compound  space group  system  lab value  method  calculated electronic band gap [eV]
trigonal ordered In0.5Al0.5P0.5Sb0.5(11-20)  P3m1  d_slab = 8.6 Å  -  r²SCAN  1.53
orthorhombic ordered GeS0.25Se0.25Te0.5  Pmm2  -  -  HSE  0.57
ferroelectric LiO3Ta(11-20)  -  d_slab = 7.7 Å  bulk LiO3Ta (R3c): band gap 4.8 eV  HSE06@PBE  4.94
orthorhombic ordered In0.2Ga0.4Al0.4As(0 1 0)  Imm2  d_slab = 4.0 Å  -  RPBE  1.61